| Crystal | Space group | System | Method | Remark | Result |
|---|---|---|---|---|---|
| CH on N's site in free-standing monolayer h-BN | - | - | HSE06 | such sites, shapes and spins missed their lab check | total spin magnetisation (q = 0) 0.0 Bohr magnetons |
| amorphous multicomponent oxide with In, Ga and Zn cations in a mole ratio of 5:1:6 | - | O atom (bonded to 2 In and 2 Zn; 2.62 Å from the defect) at an O vacancy holding two H (charge +2; as one H on metal and a hydroxyl; the missing O was bonded to 2 In and 1 Ga; nearest metals Ga at 1.7 Å, In at 2.1 Å, Zn at 3.2 Å, In at 3.3 Å and Zn at 3.4 Å) | r2SCAN | not checked against measurements; a learned potential made the glass; without the cell's charged background, about 0.2 eV higher per unit of positive charge; with the core hole its sign may differ | initial-state ΔBE(O 1s) vs. the O mean in the defect-free film 0.20 eV; initial-state ΔBE(O 1s) vs. the same atom without the defect 0.01 eV |
| amorphous InGaZnO4 with a low mass density of 5.53 g cm⁻³ | - | O atom (bonded to 1 Ga and 2 Zn; 3.77 Å from the defect) at an O vacancy holding one H (charge +1; as H on metal; the missing O was bonded to 2 In and 1 Zn; nearest metals In at 2.1 Å, In at 2.1 Å, Zn at 2.7 Å, Zn at 3.6 Å and Zn at 3.6 Å) | r2SCAN | not checked against measurements; a learned potential made the glass; without the cell's charged background, about 0.2 eV higher per unit of positive charge; with the core hole its sign may differ | initial-state ΔBE(O 1s) vs. the O mean in the defect-free film 0.24 eV; initial-state ΔBE(O 1s) vs. the same atom without the defect 0.27 eV |
| cubic NiSi2 | Fm-3m | unsupported 0.62-nm-thick nanosheet with (111) faces, made, slab of 6 atomic layers cleaved to leave Si 0.78 Å above the underlying Ni plane on each face, upper face carrying an ordered array of 8 N adatoms per nm² | r2SCAN | the adsorbed layer is unstable against desorbing as molecules | perpendicular offset Δz of N above the highest-lying atom of the film 0.68 Å; d_min(N_ads–Si) 1.70 Å; d_min(N_ads–Ni) 1.96 Å |
| adsorbate-free Si(100) with buckled Si-Si dimers in a p(2×2) arrangement | - | C atom (bonded to 3 H and C; one of 3 alike) of intact adsorbed tBuNH2, adsorption density 0.85 nm⁻² | PBEsol ΔSCF on r2SCAN+rVV10 geometries | - | E_B(C 1s) (adsorbate-free surface E_vac = 0, calibrated to one experimental line) 290.18 eV |
| Si-N bond breaking by HF(aq) together with H3O⁺(aq) in a cluster model of polysilazane or H-rich silicon nitride (SiH2(NH2)-NHSiH3) | - | associative reaction path, 1 M etchant as a preformed complex, 3 added explicit waters | ωB97M-V/SMD//B3LYP-D4 | this method missed its lab check; no saddle was found, so a constrained structure stands in for it | first transition-state free energy referenced to the reactants at infinite separation (silicon–oxygen bond formation, 25 °C) -10.3 kJ/mol; G(TS5, Si–N cleavage) − G(separated reactants) at 25 °C -71.8 kJ/mol |
| ZnO | - | tin atom occupying a zinc lattice site (Sn(Zn)) | DD-RSH-CAM | - | nearest-neighbor Sn-O distance (charge state +2) 1.94 Å; off-center distance of the Sn dopant, charge state +2 0.03 Å; nearest-neighbor Sn-O distance (charge state +1) 1.99 Å; off-center distance of the Sn dopant, charge state +1 0.00 Å; nearest-neighbor Sn-O distance (charge state 0) 2.05 Å; off-center distance of the Sn dopant, charge state 0 0.03 Å |
| amorphous phase of Ga2O3 | - | one H2 molecule | r2SCAN on r2SCAN+rVV10 geometries | not checked against measurements; a learned potential made the glass; for the intact gas, which may also react with the glass; in some cells a lower site may be missing | median lowest-site insertion energy E_ins (5 cells, free-gas reference, negative = bound) 0.19 eV |
| Al(CH3)Cl2* → AlCl2* + CH3* on Ru(0001) | - | - | harmonic transition-state theory on r2SCAN+rVV10//rev-vdW-DF2 | the same calculation in rev-vdW-DF2 missed its lab check on barriers; no saddle, as the path falls straight to the products | log10 of the backward rate constant in site⁻¹ s⁻¹ at 300 °C and unit coverages 10.4; log10 of the reactive uptake coefficient per gas-surface collision at T = 300 °C 0.0 |
| beta-Si3N4 | P63/m | interstitial gold atom (Au(i)), μ_tot(q = 0) = 1 μB, μ_tot(q = -1) = 0 μB | DD-r2SCAN | such barriers missed their lab check, and real ones can be far lower | classical electron capture barrier at charge 0 from the configuration coordinate diagram 1.17 eV; Marcus barrier for electron capture in charge state 0 1.09 eV |
| the gas-phase dissociative ionization e⁻ + Zr(allyl)Cl3 → Zr(allyl)Cl2 + Cl⁺ + 2 e⁻ | - | - | PBE0-D3(BJ)//ωB97X-D3(BJ) | not checked against measurements | 0 K thermochemical limit for the reaction 17.33 eV |
| Ti-doped monoclinic Hf0.5Zr0.5O2 (P21/c) with 6.25% of cation sites substituted | - | on a (001) polar-phase template at 0% epitaxial strain, in its own energetically favored orientation, one Hf15Zr15Ti2O64 quasirandom configuration | r2SCAN+rVV10 | not checked against measurements | energy difference from the polar Pca2_1 film, E − E_film(Pca2_1) -36.7 meV per formula unit |
| gas-phase dissociative electron attachment e⁻ + SiCl3(NHMe) → SiCl3⁻ + NHMe | - | - | ωB97M-V//ωB97X-D3(BJ) | not checked against measurements | 0 K thermochemical limit for the reaction 1.47 eV |
| gas-phase reaction SiH3(Me-amd) → SiH2(Me-amd) + H | - | Me-amd: N,N'-dimethylacetamidinato | PBE0-D3(BJ) | - | bond dissociation enthalpy at 298 K 357.2 kJ/mol; entropy change of the reaction at 298 K and 1 bar 125 J/(mol K) |
| polar orthorhombic (Pca21) ZrO2 with Ca on 3.12% of the cation sites and compensating vacancies on 1.56% of the O sites | - | clamped to the polar phase's (111) plane at +2% biaxial strain, in its own lowest orientation, one quasi-random Zr31CaO63 cell | r2SCAN+rVV10 | - | volume per cation site 34.81 Å³; mean in-plane stress (tensile positive) 6.0 GPa |
| 2×1-reconstructed silicon (001) surface passivated with hydrogen | - | reaction GeCl2(g) + H* → GeHCl2* (insertion in a surface bond) at a surface Ge atom next to Ge, 2.36 nm² surface cell | transition-state theory on HSE06-D3(BJ)//r2SCAN+rVV10 | not checked against measurements | log10 surface reaction rate constant (s⁻¹, from the adsorbed state, 800 °C) 7.1; log10 surface reaction rate constant (s⁻¹, from the adsorbed state, 1000 °C) 8.0 |
| 16-formula-unit anatase TiO2 cell containing 1 substitutional Ca_Ti and 2 interstitial H_i | - | most stable configuration found, cell and ions fully relaxed, C2 symmetry, ideal anatase axes (a ≤ b), single-domain response at fixed strain, T = 0 K | r2SCAN+rVV10 with PBEsol's Born charges and ε∞ | this method missed its lab check | b-axis relative permittivity between −1 and +1 MV/cm 49.9; polarisation response to a 1 MV/cm field along b, in the less polarisable sense 4.33 μC/cm²; dielectric energy density at 1 MV/cm applied in the less easily polarised sense of the b axis 2.15 J/cm³; P(1 MV/cm) − P(0) along the softer sense of b 4.34 μC/cm²; energy-storage density W at E = 1 MV/cm (E ∥ b, softer polarity) 2.16 J/cm³ |
| clean (001) surface of GaAs in the c(4×4)β structure | - | reaction P2(g) → P2* (adsorption of a growth species), surface cell area 1.28 nm² | RPBE//r2SCAN+rVV10 | not checked against measurements; a bond of the slab itself opens; includes a rearrangement of the surface | adsorption energy (negative values indicate binding) -0.02 eV |
| α-Al2O3 | R-3c | interstitial Fe, charge 0, spin 1, about S6 symmetry, nucleus: Al with 6 O at 1.85 to 1.98 Å, 2.79 Å from the atom with the most spin, mean of 6 alike | HSE06 | the isotropic part lacks core polarization | isotropic component of the aluminum-27 hyperfine interaction -1.13 MHz; ²⁷Al anisotropic hyperfine constant b (A∥ = a + 2b) 0.86 MHz |
| gaseous triisopropoxyborane (B(OiPr)3) | - | C atom (bonded to H, O and 2 C; one of 3 alike), gas phase, single molecule | r2SCAN+rVV10 | - | d(C–H) 1.09 Å; d(C–O) 1.44 Å; minimum C–C bond length 1.51 Å; max. C-C bond distance 1.52 Å |
| gaseous Ir(C5Me5)(CO) | - | name: carbonyl(pentamethylcyclopentadienyl)iridium | ωB97M-V//ωB97X-D3(BJ) | a ground state's spin is unsure | C 2p AO contribution to the ionized MO (vertical ionization) 36 %; Ir 5d AO contribution to the ionized MO (vertical ionization) 28 %; Ir 6s AO contribution to the ionized MO (vertical ionization) 24 %; share of the vertical-ionization hole orbital not accounted for by the isolated atoms' occupied shells 5 %; r_rms (ionized orbital, vertical ionization) 2.0 Å |
| monoclinic HfO2 | - | palladium atom occupying a hafnium lattice site (Pd(Hf)), spin-polarized, total moment 1 μB at charge state -1 and 0 μB at charge state -2, not the lowest-energy structure but a metastable one at charge state -1 | HISS | a lower electronic state was found; such values missed their lab check | vertical optical emission energy, conduction band to defect, charge -1 before capture 2.31 eV; optical ionization energy (vertical) for electron detrapping from charge -2 5.20 eV |
| the reaction CH3NH* → CH2NH* + H* on Al/Ir-terminated IrAl(110) | - | - | harmonic transition-state theory on rev-vdW-DF2 | this method missed its lab check on barriers | log10 k_fwd (s⁻¹) at 200 °C 7.1; log10 k_fwd (s⁻¹) at 300 °C 8.1; log10 k_fwd (s⁻¹) at 400 °C 8.7; log10 of the backward rate constant in site⁻¹ s⁻¹ at 300 °C and unit coverages 4.7 |
| isolated Li⁰–O⁰ atom pair | - | lowest-energy state found, classical scattering from the repulsive branch, as a function of c.m. collision energy | scalar-relativistic Hartree-Fock | not checked against measurements | diffusion cross section at 100 eV 0.824 Å²; diffusion cross section at 300 eV 0.354 Å²; diffusion cross section at 1000 eV 0.123 Å²; diffusion cross section at 3000 eV 0.0355 Å² |
| NiAs-type LaI | - | at the r2SCAN equilibrium geometry | PBEsol + Boltzmann transport with a constant mean free path | the same calculation in r2SCAN missed its lab check; the structure isn't fully relaxed; without dispersion, so weakly bound layers or chains may lie too far apart; so anisotropic that a polycrystal's value can lie far from the mean | ordinary R_H at 295 K (H ∥ a, low-field limit, negative if electron-like) -2.60 ×10⁻¹⁰ m³/C; ordinary Hall resistivity per unit field ρ_H/B at 295 K for weak B along c (negative for electron-like conduction) -8.85 ×10⁻¹⁰ m³/C; ordinary ⟨R_H⟩ (295 K, B → 0, orientation average) -4.68 ×10⁻¹⁰ m³/C |
| MoBr3 adsorbate on Mo(321) | - | - | optB88-vdW//rev-vdW-DF2 | the same calculation in rev-vdW-DF2 missed its lab check; some starts fell apart, so it may be short-lived | E_ads (negative if bound) -5.92 eV; formation energy, ΔE_form, using solid Mo, HBr gas and H2 gas as references -5.35 eV |
| decomposition of adsorbed SiH3Cl to adsorbed SiH2Cl and adsorbed H on silicon-terminated tetragonal MoSi2(112) with 16.9 extra silicon atoms preadsorbed per square nanometer | - | 1.24 nm² surface supercell | harmonic transition-state theory on optB88-vdW//rev-vdW-DF2 | the same calculation in rev-vdW-DF2 missed its lab check on clean surfaces' barriers; the layer has a lower arrangement that the search missed; the surface itself rearranges; counts from the reactant's rearranged layer | log10 of the reactive uptake coefficient per gas-surface collision at T = 300 °C -2.1 |
| amorphous multicomponent oxide with In, Ga and Zn cations in a mole ratio of 2:1:1 | - | O atom (bonded to 1 In, 1 Ga and 2 Zn at 1.97 to 2.25 Å), quenched sample no. 7, free of defects | HSE06 on r2SCAN geometries | such values missed their lab check; a learned potential made the glass; the sign means little, as η is near 1 | nuclear quadrupole coupling constant C_Q of ¹⁷O -2.52 MHz |
| isolated Ta atom on a suspended pristine 1T-SnS2 monolayer | - | adsorption configuration, supercell of 48 atoms excluding the adatom | r2SCAN+rVV10 | - | E_HOMO − E_vac (atom side) -6.37 eV; E_LUMO − E_vac (atom side) -5.56 eV |
| Ruddlesden-Popper Sr4Ti3O10 with 2 Al for Ti and 1 O vacancy in 2 formula units | - | lowest arrangement found, stress-free, space group Amm2 | r2SCAN+rVV10 | not checked against measurements | average bond length d_av of Sr 2.683 Å; min. Sr bond length 2.403 Å; effective number of nearest neighbors around Sr 9.9; maximum deviation of strontium from its ideal crystallographic position 0.06 Å; average bond length d_av of Ti 1.951 Å; min. Ti bond length 1.901 Å |
| isolated S adatom on Ni(111) | - | - | RPBE | the same calculation in r2SCAN+rVV10 missed its lab check on barriers | minimum activation energy for surface diffusion by hopping 0.265 eV |
| reaction 17 NiSi(s) + Ni(CH2CHCH2)Cp(g) → 9 Ni2Si(s) + 8 SiC(s) + 5 H2(g) | - | - | RPBE//rev-vdW-DF2 | this method missed its lab check, putting depositions too far uphill | reaction energy without zero-point or thermal corrections -1.29 eV; free energy change of the reaction at 200 °C, 1 bar of each gas -4.03 eV; free energy change of the reaction at 300 °C, 1 bar of each gas -4.41 eV; free energy change of the reaction at 400 °C, 1 bar of each gas -4.77 eV |